{"compound": "CsRbH2", "space_group": "P4/mmm", "system": "-1.2% biaxial strain in the (110) plane", "method": "PBEsol+D3(BJ)", "energy relative to the unstrained structure [meV/atom]": 0.839, "avg. in-plane stress (+ = tension) [GPa]": -0.509}
{"compound": "ZrSn2S4Se2", "space_group": "C2/m", "method": "rev-vdW-DF2", "cell volume per atom [Å³ per atom]": 24.0}
{"compound": "Fe8Pt6CoPd", "space_group": "P-1", "system": "5 GPa", "method": "hybrid DFT (HSE06)", "N(E) within ~0.4 eV of E_F [states/eV per atom]": 0.209, "spin polarization ratio near the Fermi energy [%]": -19.81, "largest local spin magnetic moment μ_spin [μB]": 3.558}
{"compound": "SnZn3", "space_group": "Pm-3m", "method": "DFT-PBEsol", "softest optical mode frequency at q = 0 (negative if unstable) [cm^-1]": 25.06}
{"compound": "U2NBiTe2", "space_group": "P-4m2", "method": "PBEsol+SOC", "net magnetic moment μ [μB per atom]": 0.67}
{"compound": "SrAg2SnS3Se", "space_group": "P1", "system": "[010] axis strained uniaxially by -0.75%", "method": "DFT (r2SCAN)", "energy relative to the unstrained structure [meV/atom]": 0.188, "axial stress under uniaxial loading (tensile positive) [GPa]": -0.278}
{"compound": "MgCu2In2S5", "space_group": "Cc", "method": "DFT (r2SCAN)", "conduction-band effective mass [m0]": 0.14}
{"compound": "Sr4IrAg3", "space_group": "R-3m", "method": "r2SCAN+rVV10", "cell volume per atom [Å³ per atom]": 26.9}